Simulation summary

Compound, Space group, Theory, DOS(EF) (with SOC) [per eV per atom]
LaScAu₄, P4/mmm, r2SCAN, 0.46
Na2SrBiF8, Pmmm, r2SCAN, 0.20